Simulation summary

Task: estimate the r²SCAN+rVV10 result for GaSbTe3 [R3m].
Answer: electronic DOS in a window of about ±0.2 eV centered on the Fermi energy 0.271 states/eV per atom

Task: estimate the DFT-PBE result for Mo2WTaP4 [Cm] (biaxially strained by -1% in the (100) plane).
Answer: electronic DOS in a window of about ±0.2 eV centered on the Fermi energy 0.492 states/eV per atom, energy relative to the unstrained structure 4.587 meV/atom and average in-plane stress (tensile positive) -4.926 GPa

Task: estimate the RPBE result for LiCo4PBi2 [P4/mmm].
Answer: electronic DOS in a window of about ±0.2 eV centered on the Fermi energy 1.079 states/eV per atom

Q: What does rSCAN give for Ru2BiTiO6 [R3]?
A: The electronic DOS in a window of about ±0.2 eV centered on the Fermi energy is 0.714 states/eV per atom.